Simulation summary

Compound, Space group, Case, Theory, Remark, Result
barium indium gallium oxide Ba2InGaO5, Imma, -, r2SCAN, -, first moment of the normalized barium partial phonon density of states 105 cm^-1; first moment of the normalized indium partial phonon density of states 174 cm^-1; first moment of the normalized gallium partial phonon density of states 257 cm^-1; first moment of the normalized oxygen partial phonon density of states 362 cm^-1
Y-Mg-Pd-Cu compound Y3Mg3PdCu2, P-62m, -, r2SCAN, -, λ_ep 0.55; share of the total EPC constant due to the three lowest-frequency phonon branches 29 %; T_c 1.3 K; superconducting critical temperature T_c (anisotropic calculation) 1.3 K; McMillan T_c 1.4 K; T_c^AD 1.5 K
strontium calcium arsenide SrCa8As6, R-3, for T = 600 K, r²SCAN+rVV10, -, frequency at which the normalised accumulated lattice thermal conductivity for 100 nm crystallites reaches 50% 50 cm^-1; frequency at which the normalised accumulated lattice thermal conductivity for 100 nm crystallites reaches 90% 123 cm^-1
ytterbium iodide YbI2, P-3m1, holes in the valence band, HSE06 + SOC, "The holes are so heavy that they may hop rather than move in bands, which the calculation assumes", Seebeck coefficient at room temperature and a carrier concentration of 1e+18 cm⁻³ 874 uV/K; Seebeck coefficient at room temperature and a carrier concentration of 1e+19 cm⁻³ 676 uV/K; Seebeck coefficient at room temperature and a carrier concentration of 1e+20 cm⁻³ 477 uV/K; Seebeck coefficient at room temperature and a carrier concentration of 1e+21 cm⁻³ 282 uV/K
Ba4Si2Te5Se3, P1, -, r²SCAN + SOC, -, "undoped electrical conductivity over relaxation time along the best-conducting direction at 900 K 0.00031 ×10¹⁸ per Ω m s; undoped electrical conductivity over relaxation time along the second principal axis at 900 K 0.00028 ×10¹⁸ per Ω m s; σ_3/τ (undoped, 900 K) 6.9e-05 ×10¹⁸ per Ω m s"
barium silver indium telluride BaAgInTe3, P21/m, -, r²SCAN+rVV10, without LO-TO splitting, top zone-centre optical mode 180 cm^-1
magnesium molybdenum nitride Mg3MoN4, Pmn21, -, r2SCAN, -, m_h* (Fröhlich model) 2.3 m0; Fröhlich effective mass for electrons 3.4 m0
TaNiGe, Pnma, -, r2SCAN, -, DOS at E_F with SOC 0.46 per eV per atom
silver tin phosphide Ag3SnP7, P21/m, -, r2SCAN, -, "single-axis rms displacement u_rms (Ag, 298 K) 0.109 Å; single-axis rms displacement u_rms (Sn, 298 K) 0.088 Å; single-axis rms displacement u_rms (P, 298 K) 0.085 Å"
BiCrSbO6, P42nm, -, r²SCAN+U, without LO-TO splitting, top zone-centre optical mode 716 cm^-1
Sr2InTaO6, I4/m, holes, HSE06 + SOC, -, (S²σ/τ)_max at room temperature 40 ×10¹⁰ W/(m K² s); (S²σ/τ)_max at T = 600 K 49 ×10¹⁰ W/(m K² s); (S²σ/τ)_max at T = 900 K 52 ×10¹⁰ W/(m K² s)
Zn2Sn3O8, P63mc, -, r2SCAN, -, n (E ⊥ c) 2.052; refractive index n_c (E ∥ c) 1.895